Calculated properties

single Ir adatom at a close-packed step of Ni(100); RPBE (remark: the same calculation in r2SCAN+rVV10 missed its lab check on metal adatoms; one such structure, met by chance); atomic adsorption energy with respect to the isolated atom, once incorporated into or reconstructing the surface: -5.901 eV
B1 tantalum monocarbide, point defect N_{i}, ground-state configuration along the migration path; DFT (PBEsol) (remark: not checked against measurements); lowest eigenvalue of the elastic dipole tensor (positive for lattice expansion): 20.4 eV; middle principal value of the elastic dipole tensor P_ij (positive = expands the crystal): 20.4 eV; largest eigenvalue of the defect force-dipole tensor (positive when the defect expands the lattice): 24.9 eV
cleavage by aqueous HCl of the Ti–N bond in a TiF3-NH2 cluster modeling the oxidized surface of titanium nitride, 3 more waters included explicitly, 1 mol dm⁻³ etchant with its components already associated, metal first takes up the new ligand; LC-ωPBE-D3(BJ)/SMD//B3LYP-D4 (remark: this method missed its lab check; the metal has fewer neighbors than in many solids, so may react far more easily than its film; the metal may hold too few waters; ωB97M-V's barriers on metals are below measured ones); Gibbs energy of activation at 25 °C taken as the largest increase from the reactants or any preceding minimum: 65.4 kJ mol⁻¹; log₁₀(k_TST/s⁻¹) per bond (25 °C, [preassociated etchant] = 1 M): 1.3
α-quartz SiO2(10-10) (vicinal silanol density 7.6 nm⁻²), O atom (bonded to O and Si of the surface) of reacted atomic O (turned into HO2 (with OH from the slab, on Si)), adsorption density 0.76 nm⁻²; r²SCAN on r²SCAN+rVV10 geometries (remark: other products may be lower; less sure, as electrons probably drifted into a level that the hole pulls down); final-state partial charge on O from Bader analysis, including the charge of the core hole: -0.42 e; adsorbate's uptake of Bader electrons in response to core ionisation (overstates the charge transfer): 0.60
cubic copper (Fm-3m), (100) cleavage with Ca replacing Cu atoms at the fracture plane, Ca coverage 3.92 atoms nm⁻² or 1 per 4 primitive 1×1 cells, no net cell charge, cleavage through a 1.79 Å interlayer gap; r2SCAN meta-GGA; unrelaxed separation energy at an opening displacement of 2.2 Å: 2.529 J m-2; rigid separation energy in the large-separation limit: 2.850 J m-2
reaction Ru(dmbd)(CO)3* → Ru(CO)3* + dmbd* on Ru(0001) precovered with 7.5 CO per nm², 1.59 nm² cell, dmbd: 2,3-dimethylbutadiene; RPBE//rev-vdW-DF2 (remark: DFT didn't follow the whole path; an earlier saddle may be higher; the reactant is unbound in this method, so this means little); E_TS − E_IS, with the adsorbed reactant as initial state: 3.74 eV
amorphous HfAl2O5, one N2 molecule, at one cell's bottleneck, in a ring of 3 Al, 1 Hf and 4 O atoms, centred 1.99 Å from the nearest atom of the undisturbed glass, closest contact N to O 2.11 Å; transition-state theory on r²SCAN+rVV10 (remark: not checked against measurements; a learned potential made the glass; bonds of the glass change; for the intact gas, which may also react with the glass; the gas is partly an ion, which semilocal DFT favours; a lower path may be missing; uncertain by an order of magnitude or more; a real film may be far more permeable); base-10 logarithm of the gas permeability of that cell in mol/(m·s·Pa) at 25 °C in the dilute limit: -95.4; base-10 logarithm of the gas permeability of that cell in mol/(m·s·Pa) at 200 °C in the dilute limit: -66.1; base-10 logarithm of the gas permeability of that cell in mol/(m·s·Pa) at 400 °C in the dilute limit: -51.2
beta-gallium(III) oxide, point defect Li_{Ga}, charge 0, spin 1, on the Ga site with 4 O at a mean 1.84 Å, about C1 symmetry, nucleus: O with 1 Li at 1.97 Å and 2 Ga at 2.02 Å, with the most spin; PBEsol on HSE06 geometries; ¹⁷O Fermi contact term: -11.8 MHz; ¹⁷O anisotropic HFCC A_aniso (A∥ = A_iso + 2A_aniso): -46.9 MHz; ¹⁷O quadrupolar coupling constant C_Q: -8.67 MHz; spin density integrated over the atom's Voronoi cell: 0.673 electrons
reaction Ni(tmeda)* → Ni* + tmeda* on Ni/Si-terminated NiSi(010) (axes b < a < c), tmeda: tetramethylethylenediamine; harmonic transition-state theory on rev-vdW-DF2 (remark: this method missed its lab check on barriers); log10 of the forward rate constant in s⁻¹ at 200 °C: 6.4; log10 of the forward rate constant in s⁻¹ at 300 °C: 7.7; log10 of the forward rate constant in s⁻¹ at 400 °C: 8.5; 300 °C reverse rate constant per site at unit coverages, log10(k/s⁻¹): 10.5
Al(CH3)2 on iodine-covered, Al-terminated θ-CuAl2(001) (I coverage 6.8 nm⁻²), lateral cell area: 1.46 nm²; optB88-vdW//rev-vdW-DF2 (remark: the same calculation in rev-vdW-DF2 missed its lab check on clean surfaces; it binds differently on the clean surface); weakening of adsorption relative to the clean surface (positive if weaker): -0.44 eV
zinc blende SiGe, point defect Cu_{i}, alloy with ordered site occupancy, spin-only moment 0 μ_B at charge state +1, 1 μ_B at charge state 0; HISS (remark: such values missed their lab check); FWHM at 0 K of the luminescence from electron capture by a centre of charge +1: 0.05 eV; full width at half maximum of the emission band at 0 K for hole capture at charge 0: 0.05 eV
amorphous GaZnO_x (Ga/Zn = 1/1), O atom (bonded to 2 Ga and 1 Zn at 1.82 to 1.91 Å), defect-free quenched configuration #5; r²SCAN with semicore states (remark: such values missed their lab check; a learned potential made the glass); ¹⁷O quadrupolar coupling constant C_Q: 5.12 MHz
the reaction Ir(CH2CH)(C2H4)(acac)* → Ir(CH2CH)(C2H4)* + acac* on Ir(100), acac: acetylacetonate; r²SCAN+rVV10//rev-vdW-DF2 (remark: this method puts whole depositions too far uphill); ΔE_rxn (species adsorbed separately): -0.35 eV
bare Pt(111) surface, ordered monolayer of the carboxylic acid C12H25NO2 (R-COOH → RCOO* + ½ H2, R = 11-aminoundecyl), molecules packed at 4.28 per nm², 2 to a cell; BEEF-vdW on rev-vdW-DF2 geometries (remark: not checked against measurements); reaction energy per molecule relative to the uncoated surface and gas-phase molecules (negative = favorable): -0.51 eV; work function of the surface without the monolayer: 5.92 eV
wurtzite aluminum nitride, V_{Al}-Ca_{Al} complex, net magnetization 0 μB (q = 0), 1 μB (q = -1); HISS (remark: a lower electronic state was found; such values missed their lab check); vertical optical emission energy, conduction band to defect, charge 0 before capture: 2.90 eV; E_abs for electron photoemission to the conduction band from q = -1 (vertical): 5.42 eV; vertical emission energy for radiative hole capture at charge state -1: 1.20 eV; vertical photoionization energy for hole emission from charge state 0: 3.71 eV
amorphous InZnO_x (In/Zn = 5/1), O atom (bonded to 4 In; 2.53 Å from the defect) at an O vacancy holding two H (charge 0; as two H on metals; the missing O was bonded to 3 In; nearest metals In at 2.0 Å, In at 2.3 Å, In at 2.5 Å, Zn at 2.9 Å and In at 3.4 Å); r2SCAN meta-GGA (remark: such values missed their lab check; a learned potential made the glass); ¹⁷O quadrupolar coupling constant C_Q: -2.86 MHz; electric-field-gradient (EFG) asymmetry η: 0.18
Al-V co-doped m-ZrO2 (P21/c), 3.12 cat% Al and 3.12 cat% V, zero stress, one Zr30AlVO64 special quasirandom structure (SQS); r²SCAN+rVV10; effective number of nearest neighbors of Al: 5.6; average bond length l_av of Al: 1.956 Å; effective number of nearest neighbors of Zr: 6.6; average bond length l_av of Zr: 2.134 Å; effective number of nearest neighbors of V: 4.3; average bond length l_av of V: 1.816 Å
the reaction SiIN(C(CH3)(NCH3))(CH3)* → Me-amd* + SiI* on Co/Si-terminated CoSi2(110), Me-amd: N,N'-dimethylacetamidinate; rev-vdW-DF2; nitrogen-silicon distance in the activated complex (bond being broken): 2.21 Å; modulus of the imaginary harmonic frequency of the transition structure on a rigid slab: 132 cm⁻¹; net charge on the adsorbate at the saddle point (Bader partitioning): -0.56 e; E_ZPE(TS) − E_ZPE(IS): 0.01 eV
the aqueous equilibrium [Au(C2H8N2)(H2O)2]³⁺ ⇌ [Au(C2H8N2)(OH)(H2O)]²⁺ + H⁺, ligand, in any protonation state: ethylenediamine; ωB97M-V/SMD//B3LYP-D4 with 12 explicit outer waters plus a DLPNO-CCSD(T) correction found without them (remark: the same calculation in ωB97M-V/SMD missed its lab check; the method's mean absolute error on like measurements is 1.9 log units); acid ionization constant (pK_a) at 25 °C: -2.2
cubic trimolybdenum silicide (Pm-3n), Ge dissolved, element-rich limits at μ_i = μ_i(pure element) or where a vacancy formation energy reaches zero, other compounds neglected; PBEsol on r²SCAN geometries (remark: not checked against measurements; this route is in doubt); activation energy for interstitial diffusion at equilibrium under Mo-rich conditions, referenced to the most stable site: 8.26 eV; activation energy for interstitial diffusion at equilibrium under Si-rich conditions, referenced to the most stable site: 6.78 eV
loss of one H atom from adsorbed CH3CHCH to the Rh(100) surface, leaving CH3CCH* and H*; r²SCAN+rVV10//rev-vdW-DF2 (remark: not checked against measurements); ΔE_rxn (species adsorbed separately): -0.79 eV
initial complex of SiH2I2 with Al(C2H5)3 on the gas-phase ligand-exchange pathway to SiH2ICH2CH3 + Al(C2H5)2I, calculated as a singlet; ωB97X-D3(BJ); entropy minus the summed entropies of the isolated reactants, all at 1 bar and 298 K: -180.5 J/(mol K); sum of Hirshfeld charges on the atoms of the first reactant: 0.27 e
clean W(110) surface, C atom (in C5H7CuO2; bonded to H and 2 C, and to 2 W of the surface) of the adsorbed product of the step Cu(acac)2 → Cu(acac)* + acac*, adsorption density 0.88 nm⁻²; RPBE ΔSCF on r²SCAN+rVV10 geometries (remark: not checked against measurements; the product may have lower forms); C 1s BE shift from C with 4 bonded H neighbors in CH4 vapor (WF of the adsorbate-free surface added): -1.69 eV
Si3Ge (P-4m2) with Sb on 0.521% of the Si sites (1.9×10²⁰ cm⁻³), ordered alloy, periodic array of neutral dopants, site beside 2 Si and 2 Ge, at the undoped r2SCAN lattice, site symmetry mm2, no spin-orbit coupling; LAK on r²SCAN geometries (remark: the same calculation in HSE06 missed its lab check; another form is close in energy, and other methods may prefer it); m*_opt (undoped host, rigid bands, same electron concentration): 0.443 m_e; unscreened plasma frequency ħω_p (rigid-band model of the undoped host, same electron density): 0.766 eV